Computed values

crystal, space group, system, theory, remark, result, lab value
Mg12In3Ga, P4/mmm, "Al substituting for Mg (site 4 of 5), 1 in 48", DFT-HSE06, -, electronic density of states near the Fermi level (within about 0.4 eV) 0.330 states/eV per atom, -
Zn2PBr, "P-4m2, #115", "Se at the Br position, 1 out of 8", PBEsol+D3, doubtful: it includes the strain energy of another functional's geometry, energy of substitution 1.13 eV, -
monoclinic MoTe2, -, "2D form, 2-layer", DFT (LDA), -, theoretical E_g 0.00 eV, "MoTe2 (1T', P21/m): optical gap = 0.06 eV (monolayer, mechanically exfoliated, approximate, FTIR absorption)"
Cs2ThI6, -, "film with its surfaces parallel to the (111) planes, thickness: approx. 14 Å, indexing: ordered cell, substitution: Br for outermost I", DFT-PBEsol, -, IP 5.75 eV, -
Ru3CoAgAl5, "Cm, #8", "Ir at the Ru position (next to 1 Ag, 7 Al, 2 Co and 4 Ru), 1 out of 9", DFT-HSE06, -, electronic density of states near the Fermi level (within about 0.4 eV) 0.218 states/eV per atom; degree of spin polarisation around E_F 3.30 %; net spin magnetic moment per cell 7.457 μ_B; maximum site-projected spin moment 2.477 μ_B, -
Ca2YAu2AgIn3, "Cm, #8", "Hf at the Ca position, 1 out of 6", DFT-r2SCAN, -, energy of substitution 0.91 eV, -
Ag6Cu, "Fmmm, #69", -, DFT-r2SCAN, -, electronic density of states near the Fermi level (within about 0.4 eV) 0.250 states/eV per atom, -
Cu4ZnCdPb2Te8, "Amm2, #38", -, DFT-PBEsol, -, electronic density of states near the Fermi level (within about 0.4 eV) 0.384 states/eV per atom; excess enthalpy over a mechanical mixture of I-42m Cu2CdPbTe4 and I-42m Cu2ZnPbTe4 0.990 meV/atom, -